First-principles data

the formation of RuH(CH3)(PF3)4 from Ru(PF3)4 and CH4 by gas-phase oxidative addition was studied in r2SCAN-D4//ωB97X-D3(BJ) (remark: the same calculation in ωB97M-V missed its lab check on transition metals' reaction enthalpies), where its ΔH_rxn at 298 K equals -72.3 kJ/mol.